Task: estimate the r²SCAN+rVV10 result for atomic N adsorbed on α-quartz SiO2(10-10) with 7.6 vicinal silanols per nm² (adsorbate surface density 0.76 × 10¹⁸ m⁻²) (remark: this method missed its lab check; at best metastable, as a reacted form is lower in r2SCAN+rVV10; a bond of the surface opens).
Answer: E_ad (negative values indicate attraction to the surface) -0.27 eV and adsorption energy using one-half the total energy of free N2 as the zero 4.53 eV

Q: What does rev-vdW-DF2 give for Al(C2H5)(dmap) adsorbed on Al-terminated Ni2Al3(10-11) (dmap: 1-dimethylamino-2-propoxide) (remark: this method missed its lab check)?
A: The E_f [Al(s)/CH4(g)/H2O(g)/NH3(g)/H2(g) references] is 2.74 eV.

Q: What does r²SCAN on r²SCAN+rVV10 geometries give for reacted HCOOH (split into CHO2 (on Ga) and H (on N)) on clean GaN(10-10) (adsorbed at a surface density of 1.01 × 10¹⁴ per cm²) (remark: other products may be lower)?
A: The vacuum level with the adsorbate relative to that of the adsorbate-free surface is -0.42 eV.

Q: What does r²SCAN+rVV10//rev-vdW-DF2 give for the reaction 5 Ti(C6H6)2(g) + 6 Si2Cl6(g) → Ti5Si3(s) + 10 C6H6(g) + 9 SiCl4(g) (remark: this method missed its lab check, putting depositions too far uphill)?
A: The reaction energy (electronic) is -6.47 eV, the thermodynamic driving force as ΔG of reaction at 200 °C, each gas at 1 bar is -11.28 eV, the thermodynamic driving force as ΔG of reaction at 300 °C, each gas at 1 bar is -12.25 eV and the thermodynamic driving force as ΔG of reaction at 400 °C, each gas at 1 bar is -13.19 eV.

Task: estimate the RPBE//rev-vdW-DF2 result for the reaction MoO2Br2(g) + 1/2 H2(g) + NH3(g) → MoN(s) + Br2(g) + 2 H2O(g) (remark: this method missed its lab check, putting depositions too far uphill).
Answer: reaction energy (electronic) 2.19 eV, thermodynamic driving force as ΔG of reaction at 200 °C, each gas at 1 bar 2.04 eV, thermodynamic driving force as ΔG of reaction at 300 °C, each gas at 1 bar 1.99 eV and thermodynamic driving force as ΔG of reaction at 400 °C, each gas at 1 bar 1.96 eV

Q: What does PBEsol ΔSCF on HSE06 geometries give for a Hf atom (bonded to 1 H at 1.96 Å and 6 O at 1.97 to 2.80 Å; bonded to the added H; 1.3 Å into the orthorhombic Hf0.5Zr0.5O2 from the interface) at an O vacancy with added 2 H (charge 0; 0.3 Å into the amorphous SiO2 from the interface) in a stack of o-phase Hf0.5Zr0.5O2(100) on an amorphous SiO2 layer (remark: atoms' shifts narrowly missed their lab check; one small model of the interface; the alloy is an ordered stand-in; atoms move off their sites; the frozen core made Hf's shifts 21% too large in test molecules)?
A: The hafnium 4f binding-energy shift relative to the mean line inside defect-free orthorhombic Hf0.5Zr0.5O2 is -0.26 eV, the initial-state part of the Hf 4f CLS referenced to the defect-free o-Hf0.5Zr0.5O2 mean line is -0.32 eV and the Hf 4f final-state shift relative to the mean line of the defect-free orthorhombic Hf0.5Zr0.5O2 interior is 0.06 eV.

Task: estimate the LAK ΔSCF on r²SCAN geometries result for an O atom (neighbours In at 2.08 Å (which has 5 O), Zn at 2.11 Å (4 O), In at 2.20 Å (5 O), In at 2.36 Å (6 O); 2.85 Å from the defect) at an O vacancy (charge 0; the missing O was bonded to 2 In and 1 Zn; nearest metals Zn at 1.7 Å, In at 2.1 Å, In at 2.5 Å, Zn at 2.7 Å and In at 3.0 Å) in amorphous In-Zn mixed oxide with a molar In-to-Zn ratio of 5:1 (remark: not checked against measurements; a learned potential made the glass; it may ionize in a larger cell).
Answer: O 1s chemical shift in binding energy, referenced to the average of all O sites in the defect-free film 0.25 eV

Q: What does RPBE//rev-vdW-DF2 give for the dissociation of AlH(CH3)2* into AlH(CH3)* and CH3* on the Al-terminated Al3Ti(110) slab precovered by CH3CH(CH3)O at 3.6 per nm² (surface cell area 1.4 nm²) (remark: the layer rearranges into a higher form than its reference, and a lower one may exist; only an estimate, as no saddle converged; the clean surface's value is doubtful)?
A: The change in transition-state energy from the clean surface, with both energies relative to the gas is 1.22 eV.

Task: estimate the DFT-PBEsol result for diffusion of the pair of substitutional S and a vacancy on Ni sites along the coincidence interface of NiAl(110) with Ru(0001) (matched at 8:15 surface cells, rotated by 30°, Ru strained by -0.2% and -2.2%) (remark: the same calculation in r2SCAN missed its lab check; an idealized interface; a path might leave an antisite behind; may depend on the cell's width; a lower path may exist).
Answer: E_m along [1-10] 2.86 eV, lowest-direction migration energy relative to bulk 0.16 eV and migration barrier in the easiest direction minus the bulk's, plus the segregation energy -2.08 eV

Task: estimate the PBEsol on r²SCAN+rVV10 geometries result for a short-circuited Pd(001)/PbZr0.5Ti0.5O3(001)/Pd(001) capacitor with a tetragonal P4mm film (16 cation planes thick, ending in (Zr,Ti)O2 below and PbO above, ordered alloy, fcc Pd strained to fit the film, single domain, polarized away from the top interface) (remark: not checked against measurements; an interface reacted).
Answer: out-of-plane E-field in the film (negative if depolarizing) -3.7 MV/cm

Q: What does DFT-PBEsol give for the band of the rock of CH3 bonded to C (4 modes per cell) at the reacting site after the step ZnEt* → Zn* + Et* (earlier: ZnEt2 dissociates at its bond to Et) on clean Ru(0001) (cell area 1.0 nm²) (remark: not checked against measurements; the product may have lower forms)?
A: The IR intensity per cell with the field normal to the surface is 1.2 km/mol.

Task: estimate the RPBE on rescaled r²SCAN geometries result for Br trapped at a vacancy of Rh in RhSi (space group Pnma) (Br next to 6 Si and 1 Rh, including the vacancy's formation, Br taken from HBr with release of H2, removed Rh referred to the pure element) (remark: not checked against measurements).
Answer: E_sol (no ZPE) 5.57 eV and energy of dissolution (r2SCAN ZPVE included) 5.58 eV

Task: estimate the HISS result for a P dopant on a Si site (PSi) in zircon-type ZrSiO4 (net spin moment: 0 μB for charge +1, 1 μB for charge 0) (remark: one charge is never the lowest (negative U); such values missed their lab check).
Answer: E_rel (q = +1, from the q = 0 geometry) 0.96 eV, S_HR in charge state +1, from the geometry of charge state 0 15, effective phonon energy ħΩ in charge state +1, along the +1/0 configuration coordinate 56 meV, E_rel (q = 0, from the q = +1 geometry) 0.90 eV, S_HR in charge state 0, from the geometry of charge state +1 14 and effective phonon energy ħΩ in charge state 0, along the +1/0 configuration coordinate 54 meV

Q: What does r²SCAN+rVV10 give for a zero-bias junction of w-Ga0.67Sc0.33N(0001) with Al-terminated RuAl(001) on both sides (8 cation layers thick, ordered alloy with zigzag minority-cation chains, CsCl-type RuAl strained to match the film, abrupt interfaces, single domain) (remark: not checked against measurements)?
A: The P_z(mid-film structure) − P_z(layered hexagonal) at zero field is 114.8 μC/cm2, the D-field in the middle of the film is 114.1 μC/cm2, the through-thickness strain in the middle of the film relative to bulk strained to the same in-plane lattice is 0.1 % and the mean out-of-plane polar cation–anion displacement δ_z in the bulk crystal is 0.58 Å.

Task: estimate the PBEsol on r²SCAN geometries result for the recoil ejection of AlBr2 from the surface of (111) surface of aluminum, initially bare, with 4.8 bromine atoms added per square nanometer (collective outward surface-normal kick of AlBr2, 1 Al-Al and 1 Al-Br substrate bonds, Al 0.98 Å below the highest atom, 0.83 nm² cell, 0 K) (remark: the same calculation in r2SCAN missed its lab check on differences between elements' cohesive energies).
Answer: energy to remove a neutral AlBr2 fragment to infinity without any relaxation 2.69 eV

Q: What does HISS give for a Ge vacancy near the interface of HfO2 on Ge(001) (3.2 Å into the Ge from interface 1, the upper (001) face of Ge against HfO2, at a site bonded to 4 Ge, Fermi level at the VBM of Ge, against Ge) (remark: one site in one model; includes a wider rearrangement of the stack; not checked against measurements)?
A: The E^f (q = 0) is 1.85 eV.

Task: estimate the ωB97M-V/SMD//B3LYP-D4 with 12 explicit outer waters and a learned potential's vibrations result for the aqueous conversion of [Y(C6H6O7)(H2O)5]⁺ (square antiprismatic, singlet, ligand bound by 1 alcohol OH and 2 carboxyl O, protonated at carboxyl O and coordinated alcohol O) to [Y(C6H6O7)(H2O)7]⁺ (capped square antiprismatic, singlet, ligand bound by 2 carboxyl O, protonated at alcohol O and carboxyl O) (balanced by liquid water; ligand, in any protonation state: citrate) (remark: not checked against measurements; unsure by about 10 kJ/mol).
Answer: standard free energy change ΔG° at 25 °C 44.0 kJ mol⁻¹

Task: estimate the DFT-PBEsol result for cobalt aluminide (space group Pm-3m) (uniaxial tension along [111] superimposed on a constant hydrostatic tensile stress of 2 GPa, other stress components relaxed, stress and strain relative to the hydrostatic state) (remark: not checked against measurements).
Answer: ideal tensile strength σ_ideal at the first Cauchy stress maximum 28.3 GPa and ε_eng at peak tensile stress 25 %

Task: estimate the DFT-r2SCAN result for substitutional magnesium on an titanium site in a-TiB2 (mean of the per-site values) (remark: not checked against measurements; a learned potential made the glass; sites were chosen for an easy hop of the host's atom).
Answer: attractive interaction energy with a neighbouring Ti vacancy (negative if repulsive) 0.14 eV

Task: estimate the DD-PBE0 on HSE06 geometries result for a Ta dopant on a Zr site paired with a La dopant on a Zr site (TaZr–LaZr) in monoclinic zirconia (space group P2_1/c) (charge +1, spin 1/2, about C1 symmetry, nucleus: Zr with 7 O at 2.01 to 2.71 Å, 2.71 Å from the atom with the most spin) (remark: not checked against measurements; a lower, rearranged state exists; the sign means little, as η is near 1).
Answer: e²qQ/h (⁹¹Zr) -26.1 MHz

Task: estimate the r²SCAN on rescaled RPBE geometries result for interstitial He diffusion in cobalt (space group P6_3/mmc) (FM) (remark: not checked against measurements; this functional tends to overestimate metals' moments).
Answer: E_m along [001] (no ZPE) 0.11 eV and migration barrier for diffusion along [001] (with zero-point energy from RPBE) 0.06 eV

Task: estimate the harmonic transition-state theory on rev-vdW-DF2 result for the reaction Si2Cl6* → SiCl2SiCl3* + Cl* on Si-terminated tetragonal MoSi2(112) precovered with 4.8 Br per nm² (1.24 nm² cell) (remark: this method missed its lab check on clean surfaces' barriers; the surface itself rearranges; the layer rearranges into a higher form than its reference, and a lower one may exist; the saddle is mainly another motion than the bond's breaking; may be too fast, as any rise to the separated fragments isn't counted).
Answer: log10 k_f(200 °C) in s⁻¹ -5.5, log10 k_f(300 °C) in s⁻¹ -2.5, log10 k_f(400 °C) in s⁻¹ -0.4 and log10 of the reactive sticking coefficient at 300 °C, neglecting site blocking by the layer -16.5

Task: estimate the r²SCAN+rVV10//rev-vdW-DF2 result for dissociation of adsorbed SiF4 into SiF3* and F* on the Ru/Si-terminated (110) surface of CsCl-type RuSi at a Cl precoverage of 3.1 nm⁻² (surface cell area 0.97 nm²) (remark: the same calculation in rev-vdW-DF2 missed its lab check on clean surfaces' barriers; DFT didn't follow the whole path).
Answer: energy barrier for the surface reaction from the adsorbed initial state 0.82 eV, reverse E_a relative to isolated adsorbed products 1.18 eV and TS energy vs. gas-phase reactant 0.49 eV

Task: estimate the ωB97X-D3(BJ) result for the transition state of the gas-phase ligand exchange WHF5 + SiH4 → WH2F4 + SiH3F (singlet path).
Answer: r_W–F (breaking bond) 2.06 Å, bond order (Mayer) of the W–F bond undergoing cleavage 0.48, r_Si–H (breaking bond) 1.72 Å, bond order (Mayer) of the Si–H bond undergoing cleavage 0.38, interatomic distance R(W-H) of the incipient bond 1.78 Å and MBO(W···H) for the bond being formed 0.52

Task: estimate the r²SCAN on r²SCAN+rVV10 geometries result for a surface Pt atom (bonded to 9 Pt, and to O of the adsorbate; 0.1 Å above the adsorbate-free surface's top heavy atom; one of 3 alike) beside adsorbed atomic O on clean Pt(111) (adsorbed at a surface density of 0.94 × 10¹⁴ per cm²).
Answer: ground-state q_Bader(Pt) 0.20 e and atoms-in-molecules (AIM) charge on Pt with the core vacancy present and its charge counted 0.21 e

Q: What does HSE06 on r²SCAN geometries give for Ga-doped Zn2SnO4 (P4122), 6.25% Ga_Zn, 1.5×10²¹ cm⁻³ (periodic supercell, dopant charge state q = 0, site next to 6 O, undoped r2SCAN cell parameters, site point group 2, SOC not included) (remark: not checked against measurements; another form is close in energy, and other methods may prefer it)?
A: The energy of the lowest VBM-derived level in the doped crystal relative to the undoped VBM is -0.369 eV, the spectral weight (SW) of the lowest of the levels split from the top of the valence band is 14 %, the doping-induced shift of the second-lowest VBM-derived level is -0.051 eV, the spectral weight of the second-lowest VBM-derived level is 49 %, the energy shift with doping of the third-lowest level split from the valence band edge is 0.028 eV and the spectral weight of the third-lowest level of the split top of the valence band is 26 %.

Task: estimate the rev-vdW-DF2 result for an ordered monolayer of the thiol C18H38S (R-SH → RS* + ½ H2, R = octadecyl) on pristine Ta-terminated θ-TaN (0001) surface (molecules packed at 4.48 per nm², 1 to a cell) (remark: not checked against measurements).
Answer: substrate work function before coating 5.30 eV

Task: estimate the ωB97X-D3(BJ) result for the saddle point for the gas-phase HfCl4 + CH3CH2OH → Hf(CH3CH2O)Cl3 + HCl protonolysis reaction (on the singlet surface).
Answer: absolute frequency of the imaginary mode 345 cm-1 and sum of Hirshfeld atomic charges Σq over the fragment from reactant 1 -0.04 e

Task: estimate the DFT-HSE06 result for an Al vacancy paired with a C dopant on an Al site (VAl–CAl) in alpha-alumina (ground-state structure at each charge state q) (remark: the supercell may bias an open shell's anisotropy; not checked against measurements).
Answer: dE_f/dε_∥ ((001) biaxial strain, tension positive, charge state -1, E_F = E_VBM) -57 meV/%, strain sensitivity of the defect formation energy under [100] uniaxial tensile stress, signed minimum over orientations (q = -1, Fermi level at VBM) -45 meV/% and max. dE_f/dε over orientations (uniaxial stress ∥ [100], tensile ε > 0, q = -1, E_F = E_VBM) 12 meV/%

Task: estimate the binary-encounter-Bethe (BEB) theory on G0W0 levels//ωB97X-D3(BJ) result for gaseous ScCl3 (name: scandium trichloride) (remark: not checked against measurements).
Answer: ionization rate constant K_iz for Maxwellian electrons at T_e = 2 eV 2.4e-16 m³/s, ionization rate constant K_iz for Maxwellian electrons at T_e = 3 eV 2.4e-15 m³/s, ionization rate constant K_iz for Maxwellian electrons at T_e = 5 eV 1.8e-14 m³/s and ionization rate constant K_iz for Maxwellian electrons at T_e = 10 eV 9.7e-14 m³/s

Q: What does optB88-vdW//rev-vdW-DF2 give for the reaction SiH2I2* → SiH2I* + I* on Si-terminated TaSi2(10-12) precovered with 11.8 Si per nm² (1.53 nm² cell) (remark: the same calculation in rev-vdW-DF2 missed its lab check on clean surfaces' barriers)?
A: The energy barrier for the surface reaction from the adsorbed initial state is 0.39 eV, the reverse E_a relative to isolated adsorbed products is 1.55 eV and the TS energy vs. gas-phase reactant is -0.43 eV.

Task: estimate the DFT-PBEsol result for the band of the bend of SiH bonded to three Si (2 modes per cell) at the reacting site before the step O-H* + O-HfCl3* → (O)2HfCl2* + HCl (earlier: HfCl4 binds at O-H and loses Cl as HCl) on Si(100)-2×1 saturated with one OH and one H per dimer (OH groups aligned on one side of the row) (cell area 1.2 nm²) (remark: not checked against measurements).
Answer: IR intensity per cell with the field normal to the surface 0.6 km/mol